Relaxed structures from a DFT study of the aqueous equilibrium [Ag(C2O4)(H2O)2]⁻ ⇌ [Ag(C2O4)(OH)]²⁻ + H2O + H⁺; ligand, in any protonation state: oxalate

They can include metastable forms and fragments. Learned potentials proposed many of the starting structures.

A dissolved species (1 Ag, 2 C, 1 H and 5 O atoms, charge -2, singlet), relaxed in B3LYP-D4 in a continuum of water:
9
pbc="F F F"
Ag -0.785 0.905 1.523
O -0.428 -0.525 -0.015
C 0.542 -0.312 -0.823
O 1.314 0.665 -0.791
C 0.732 -1.383 -1.915
O 1.467 -2.36 -1.621
O 0.144 -1.18 -3.009
O -1.164 2.291 3.029
H -1.821 1.898 3.622

A dissolved species (1 Ag, 2 C, 1 H and 5 O atoms, charge -2, singlet), relaxed in B3LYP-D4 in a continuum of water:
9
pbc="F F F"
Ag 0.822 -0.305 1.284
O -0.903 1.183 -2.616
C -0.502 0.718 -1.523
O 0.537 1.067 -0.904
C -1.389 -0.413 -0.866
O -0.996 -0.91 0.239
O -2.429 -0.762 -1.457
O 2.472 0.018 2.551
H 2.389 -0.598 3.292

A dissolved species (1 Ag, 2 C, 1 H and 5 O atoms, charge -2, singlet), relaxed in B3LYP-D4 in a continuum of water:
9
pbc="F F F"
Ag -1.036 -0.802 -0.979
O 1.835 0.992 2.011
C 1.045 0.576 1.131
O 0.512 -0.564 1.091
C 0.688 1.581 -0.036
O -0.119 1.182 -0.937
O 1.211 2.712 -0.017
O -2.155 -2.515 -1.481
H -1.982 -3.163 -0.783

A dissolved species (1 Ag, 2 C, 1 H and 5 O atoms, charge -2, singlet), relaxed in B3LYP-D4 in a continuum of water:
9
pbc="F F F"
Ag -0.804 -1.159 -0.752
O 0.975 1.65 -0.709
C 1.044 1.227 0.474
O 2.085 0.914 1.105
C -0.293 1.097 1.241
O -1.106 0.173 0.878
O -0.524 1.893 2.17
O -0.576 -2.454 -2.361
H -0.801 -3.342 -2.047

A dissolved species with 12 outer waters (1 Ag, 2 C, 25 H and 17 O atoms, charge -2, singlet), relaxed in B3LYP-D4 in a continuum of water:
45
pbc="F F F"
Ag -1.112 0.252 3.235
O -0.734 -0.653 1.335
C 0.435 -0.625 0.831
O 1.461 -0.183 1.387
C 0.563 -1.198 -0.591
O 0.576 -2.451 -0.693
O 0.675 -0.361 -1.525
O -1.576 1.226 5.042
H -1.797 0.564 5.714
O 3.916 -0.516 0.178
H 3.037 -0.359 0.601
H 4.05 0.249 -0.402
O -1.319 1.488 -2.18
H -0.561 0.931 -1.897
H -1.589 1.091 -3.04
O -3.568 2.716 4.179
H -2.853 2.121 4.568
H -4.373 2.178 4.181
O 2.661 -0.804 -5.607
H 1.847 -0.967 -5.069
H 2.352 -0.291 -6.368
O 0.121 -3.804 -3.036
H -0.789 -4.136 -2.996
H 0.264 -3.34 -2.173
O 2.353 0.495 3.993
H 1.781 1.155 4.448
H 1.919 0.312 3.135
O -2.828 0.712 -0.002
H -2.165 0.124 0.414
H -2.381 1.011 -0.83
O 3.407 -2.823 -1.345
H 3.637 -2.011 -0.838
H 2.439 -2.879 -1.243
O 0.417 -1.255 -4.08
H 0.262 -2.215 -3.917
H 0.569 -0.906 -3.163
O 0.78 2.356 5.383
H 1.012 2.352 6.324
H -0.133 1.933 5.332
O -1.878 0.152 -4.579
H -1.058 -0.398 -4.492
H -1.736 0.689 -5.373
O -2.504 3.013 1.597
H -2.659 2.189 1.083
H -2.921 2.864 2.475

A dissolved species with 12 outer waters (1 Ag, 2 C, 25 H and 17 O atoms, charge -2, singlet), relaxed in B3LYP-D4 in a continuum of water:
45
pbc="F F F"
Ag -0.18 -1.944 -0.954
O 2.713 0.045 1.48
C 1.892 -0.257 0.587
O 1.181 -1.311 0.59
C 1.726 0.717 -0.604
O 1.916 0.254 -1.752
O 1.409 1.905 -0.319
O -1.523 -2.688 -2.408
H -1.342 -3.633 -2.521
O -1.795 0.538 1.188
H -1.859 0.729 0.22
H -1.09 1.133 1.537
O -4.241 1.042 2.322
H -3.351 0.902 1.912
H -4.369 2.002 2.308
O -2.205 1.006 -1.474
H -2.636 1.867 -1.576
H -1.475 1.003 -2.149
O -3.761 -2.378 -1.048
H -4.299 -3.175 -1.154
H -2.94 -2.535 -1.612
O 4.519 2.182 1.322
H 3.856 1.458 1.351
H 4.169 2.805 0.652
O -1.031 -1.367 -4.61
H -1.211 -1.925 -3.785
H -0.304 -1.816 -5.067
O -2.408 -2.186 1.404
H -2.926 -2.281 0.573
H -2.115 -1.249 1.394
O -0.246 0.938 -3.352
H 0.58 0.729 -2.861
H -0.47 0.112 -3.85
O 0.193 2.263 2.073
H -0.165 3.163 2.097
H 0.705 2.211 1.225
O 3.322 3.833 -0.69
H 2.981 4.668 -0.336
H 2.556 3.214 -0.657
O 1.002 -2.902 2.884
H 0.999 -2.379 2.052
H 1.78 -2.532 3.351
O 3.256 -1.406 3.747
H 3.087 -0.899 2.914
H 4.101 -1.855 3.596

A dissolved species with 12 outer waters (1 Ag, 2 C, 29 H and 19 O atoms, charge -2, singlet), relaxed in B3LYP-D4 in a continuum of water:
51
pbc="F F F"
Ag 0.643 -0.857 -1.6
O -0.88 0.149 -0.474
C -1.094 -0.108 0.757
O -0.757 -1.133 1.373
C -1.828 1.003 1.531
O -1.119 1.688 2.316
O -3.061 1.137 1.326
O 2.326 -1.51 -2.679
O 0.452 -3.512 0.685
O 3.912 -0.853 -0.736
H 2.392 -0.948 -3.476
H 0.078 -2.617 0.857
H 1.422 -3.39 0.556
H 3.37 -1.074 -1.571
H 4.833 -0.775 -1.024
O 2.42 -4.137 -2.521
H 1.486 -4.372 -2.328
H 2.387 -3.148 -2.692
O -0.265 -4.515 -1.734
H -0.074 -4.158 -0.826
H -0.571 -5.423 -1.589
O -6.178 1.759 4.496
H -5.563 2.226 3.875
H -6.915 2.375 4.62
O 0.58 2.483 -1.124
H 1.41 2.145 -0.699
H -0.089 1.814 -0.875
O -4.387 -0.49 -0.455
H -5.271 -0.599 -0.078
H -3.911 0.087 0.19
O 1.544 1.127 2.624
H 0.581 1.335 2.526
H 1.871 1.762 3.279
O 0.731 2.211 -3.827
H 0.857 3.105 -4.179
H 0.706 2.321 -2.84
O 2.79 1.527 0.181
H 2.385 1.337 1.06
H 3.184 0.678 -0.128
O -4.458 3.015 2.77
H -4 2.331 2.223
H -3.713 3.412 3.272
O -1.988 3.752 3.877
H -1.867 3.471 4.796
H -1.659 2.993 3.331
O 2.445 0.35 -4.878
H 1.867 1.054 -4.491
H 3.332 0.739 -4.895
O 3.167 -3.445 0.09
H 2.983 -3.788 -0.817
H 3.492 -2.532 -0.074
